First-principles data

GaC<sub>3</sub>H<sub>7</sub>S<sub>2</sub> (#2); r2SCAN+rVV10; heat of formation: -0.22 eV/atom
Y8Sn5P (I-4); r²SCAN; heat of formation: -0.96 eV/atom
TaO2Br (Cmcm); r2SCAN+rVV10; heat of formation: -2.53 eV/atom
NpPtGa<sub>5</sub> (#123); r²SCAN; heat of formation: -0.57 eV/atom
EuRhIn (#62); r²SCAN; heat of formation: -0.65 eV/atom
Sr<sub>5</sub>Cu<sub>2</sub>Ga (#140); r²SCAN; heat of formation: -0.13 eV/atom
SrCuIn (#12); r²SCAN; heat of formation: -0.30 eV/atom
Ba<sub>2</sub>AlNpS<sub>6</sub> (#225); r²SCAN; heat of formation: -1.83 eV/atom
K2NiF4-type dirubidium manganese tetrafluoride; r2SCAN+U; heat of formation: -3.01 eV/atom
TiGeSe<sub>6</sub> (#12); r2SCAN+rVV10; heat of formation: -0.53 eV/atom
SrAl<sub>3</sub>Ge (#107); r²SCAN; heat of formation: -0.30 eV/atom
V<sub>12</sub>Au<sub>3</sub>Al (#47); r²SCAN; heat of formation: -0.15 eV/atom
Cs<sub>4</sub>RbF<sub>6</sub> (#167); r²SCAN; heat of formation: -2.58 eV/atom
Ca<sub>2</sub>HgAs<sub>2</sub> (#36); r2SCAN+rVV10; heat of formation: -1.03 eV/atom
Rb<sub>3</sub>RuO<sub>5</sub> (#152); r²SCAN; heat of formation: -1.41 eV/atom
CsKI<sub>2</sub> (#166); r2SCAN+rVV10; heat of formation: -1.72 eV/atom
HfCuZn<sub>2</sub> (#63); r²SCAN; heat of formation: -0.20 eV/atom
ScNiPtIn (#216); r²SCAN; heat of formation: -0.75 eV/atom
Nd<sub>2</sub>Fe<sub>17</sub>N<sub>3</sub> (#166); r²SCAN; heat of formation: -0.24 eV/atom
Ni3VSe4 (P-43m); r²SCAN; heat of formation: -0.53 eV/atom
SrRh2O6 (P-31m); r²SCAN; heat of formation: -1.32 eV/atom
Ce<sub>2</sub>Pt<sub>2</sub>In (#127); r²SCAN; heat of formation: -1.12 eV/atom
Hf6TaSn (Pm-3); r²SCAN; heat of formation: -0.06 eV/atom
Ba<sub>4</sub>AgBi<sub>8</sub> (#25); r2SCAN+rVV10; heat of formation: -0.71 eV/atom